As measured, NbN (phase not stated) has a formation enthalpy of -236.4 kJ/mol (298.15 K). We ran PET-MAD-S 1.6 (machine-learned potential) on delta′-NbN (space group P63/mmc) and found that its energy of formation is -1.34 eV/atom.
We ran PBE+D3 on Cd₂AsCl (space group No. 156) and found that its calculated band gap is 0.00 eV.
When Fe2Co (space group Fmmm) is calculated with DFT (PBEsol), the density of states within about 0.2 eV of the Fermi level is 0.777 states/eV per atom, the mean Fermi velocity is 3.589 10⁵ m/s, the spin polarisation near the Fermi level is -25.84 % and the largest spin moment on one atom is 2.462 μB.
We ran r2SCAN+D3(BJ)-ATM on a 2D sheet of NbMoSe₄ (space group No. 51) (number of layers: 3) and found that its work function is 5.68 eV.
When the (112̄0) face of AlB2-type MoB₂ (7.6 Å thick film) is calculated with DFT-LDA, the density of states within about 0.2 eV of the Fermi level is 0.650 states/eV per atom.
We ran DFT (PBEsol) on Li2AuGa (space group F-43m) and found that its density of states within about 0.4 eV of the Fermi level is 0.304 states/eV per atom.
We ran PBE+D4 on Cu7AgCd4 (space group Amm2) and found that its density of states within about 0.4 eV of the Fermi level is 0.352 states/eV per atom.
We ran DFT-LDA on Pb at the In position (PbIn) (site 2 of 5) in In₅AlAs₆ (space group No. 1) (site fraction 1/20) (remark: doubtful: it includes the strain energy of another functional's geometry) and found that its substitution energy is 1.02 eV.
We ran DFT (PBEsol) on the (101) face of Zr₂Ga (space group No. 140) (6.3 Å thick film) and found that its density of states within about 0.2 eV of the Fermi level is 1.048 states/eV per atom.
When MoPI (space group No. 186) is calculated with PET-MAD-S 1.6 (machine-learned potential) (remark: doubtful: it includes the strain energy of another functional's geometry), the energy of formation is -0.01 eV/atom.
When SrAlGeH (space group No. 156) is calculated with PET-OMAD-S (machine-learned potential), the volume is 18.7 Å³/atom.
When ordered Hf₀.₅Ti₀.₅VO₄ (space group No. 1) is calculated with WC (remark: doubtful), the density of states within about 0.4 eV of the Fermi level is 0.394 states/eV per atom, the spin polarisation near the Fermi level is 97.97 %, the largest spin moment on one atom is 1.091 μB and the energy of mixing from HfVO4 and TiVO4 in the Pc structure is 19.24 meV/atom.